First-principles data

Crystal, Space group, System, Theory, Remark, Result
Ti5Ru6W, Cmmm, cell parameters taken from WRu6Al5, optB86b-vdW, -, electronic density of states near the Fermi level (within about 0.4 eV) 0.677 states/eV per atom
ordered Mn8Si0.5Ge0.5, C2/m, -, DFT (r2SCAN), -, electronic density of states near the Fermi level (within about 0.4 eV) 1.124 states/eV per atom
HfNb3O8, Pmmm, uniaxially strained by +2% along [100], LAK, -, electronic density of states near the Fermi level (within about 0.4 eV) 0.466 states/eV per atom
HfZrCo4, P-3m1, -, OFR2, -, electronic density of states near the Fermi level (within about 0.4 eV) 1.236 states/eV per atom; spin polarization near the Fermi level -34.83 %; maximum spin magnetic moment on a single atom 1.031 Bohr magnetons
Sn3Ta2S2Se8, P3m1, -, DFT (r2SCAN), -, electronic density of states near the Fermi level (within about 0.4 eV) 0.280 states/eV per atom
TaNb2Mo2W6, Cm, "-3% biaxial strain in the (100) plane, other dimensions held", hybrid DFT (HSE06), -, electronic density of states near the Fermi level (within about 0.4 eV) 0.340 states/eV per atom; strain energy per atom 64.87 meV/atom; average in-plane stress (σ_xx + σ_yy)/2 (tensile > 0) -22.86 GPa
Sn3Pd2Au6Sb, Pmm2, cell parameters taken from Ni6Pd2Sn3Sb, DFT (r2SCAN), -, electronic density of states near the Fermi level (within about 0.4 eV) 0.336 states/eV per atom
VBa3N3, Cmcm, cell parameters taken from Sr3VN3, vdW-DF-cx, -, electronic density of states near the Fermi level (within about 0.4 eV) 0.232 states/eV per atom
Ti3C2As, P63/mmc, -1% biaxial strain in the (10-10) plane, DFT (PBEsol), -, electronic density of states near the Fermi level (within about 0.4 eV) 0.425 states/eV per atom; strain energy per atom 1.994 meV/atom; average in-plane stress (σ_xx + σ_yy)/2 (tensile > 0) -3.010 GPa
ZrMn6AlIn3Sn2, P-6m2, spins ferromagnetic, DFT (r2SCAN), -, electronic density of states near the Fermi level (within about 0.4 eV) 0.706 states/eV per atom; spin polarization near the Fermi level -41.08 %; maximum spin magnetic moment on a single atom 2.823 Bohr magnetons
ZnRu4V2Si, P4/nmm, -, AM05, -, electronic density of states near the Fermi level (within about 0.4 eV) 0.355 states/eV per atom
Mn2NpSi2, P4/mmm, -, rMS-RPBEl, doubtful, electronic density of states near the Fermi level (within about 0.4 eV) 1.112 states/eV per atom; spin polarization near the Fermi level -57.22 %; maximum spin magnetic moment on a single atom 3.455 Bohr magnetons
paramontroseite VO2, Pnma, -, DFT (LDA), -, electronic density of states near the Fermi level (within about 0.4 eV) 0.609 states/eV per atom; spin polarization near the Fermi level 64.88 %; maximum spin magnetic moment on a single atom 0.980 Bohr magnetons
Pt2NiAgCo8, P2/m, -1% uniaxial strain along [010], DFT (r2SCAN), -, electronic density of states near the Fermi level (within about 0.4 eV) 0.715 states/eV per atom; spin polarization near the Fermi level -63.33 %; maximum spin magnetic moment on a single atom 2.118 Bohr magnetons; strain energy per atom 0.269 meV/atom; stress along the uniaxial loading direction (positive for tension) -0.663 GPa
Zn4Pd7NiHf4, P-43m, cell parameters taken from Hf4NiPd7Sn4, DFT (PBEsol), -, electronic density of states near the Fermi level (within about 0.4 eV) 0.606 states/eV per atom
Cu6S3Se2Te, R3m, -, DFT (PBEsol), -, electronic density of states near the Fermi level (within about 0.4 eV) 0.734 states/eV per atom
In2AsP, P4/nmm, -, DFT (PBEsol), -, electronic density of states near the Fermi level (within about 0.4 eV) 0.449 states/eV per atom
MgNi12Si3, P4/mmm, -, PBEsol+SOC, -, electronic density of states near the Fermi level (within about 0.4 eV) 0.872 states/eV per atom; maximum spin magnetic moment on a single atom 0.196 Bohr magnetons; maximum absolute site-resolved orbital moment m_orb 0.011 Bohr magnetons
Ag2TeBr6, R-3, "R3 ordered phase, 33% dissimilar pairs", r2SCAN+D3(BJ), -, electronic density of states near the Fermi level (within about 0.4 eV) 0.783 states/eV per atom; energy difference ΔE with respect to the R-3 arrangement having 67% dissimilar-atom pairs 212.7 meV/atom
Al4Ga2N3As3, P3m1, uniaxially strained by +1.6% along [1-100], DFT (LDA), -, electronic density of states near the Fermi level (within about 0.4 eV) 0.101 states/eV per atom
PtSn2NbSe8, P2/m, cell parameters taken from NbSn2PtS8, MS1, -, electronic density of states near the Fermi level (within about 0.4 eV) 0.301 states/eV per atom
Ga2In4N3As3, P3m1, biaxially strained by +1.5% in the (0001) plane, DFT (PBEsol), -, electronic density of states near the Fermi level (within about 0.4 eV) 0.147 states/eV per atom; strain energy per atom 3.660 meV/atom; average in-plane stress (σ_xx + σ_yy)/2 (tensile > 0) 2.102 GPa
Zr3As4, I-43d, uniaxially strained by -2.4% along [001], rSCAN, -, electronic density of states near the Fermi level (within about 0.4 eV) 0.220 states/eV per atom
SiTe2, Pa-3, uniaxially strained by -0.8% along [111], OFR2, -, electronic density of states near the Fermi level (within about 0.4 eV) 0.572 states/eV per atom